Computed values

orthorhombic Au2BaPtRb (Cmcm, No. 63) by r²SCAN → calculated density 8.86 g/cm^3, cohesive energy Ec 3.63 eV/atom, electronic DOS g(EF) 0.468 per eV per atom